Compound, Space group, System, Method, Remark, Total energy minus that of the R3m configuration in which 57% of pairs are unlike [meV per atom]
TiAlCu3, R-3m, R-3m order with 37% unlike pairs, SevenNet-0 (machine-learned potential), doubtful: a label or description may not fit the structure that was computed, 40.06